{"formula": "Ba4Ca5Se3Te6", "sg": "C2", "xc": "PBEsol", "formation enthalpy [eV atom⁻¹]": -1.76}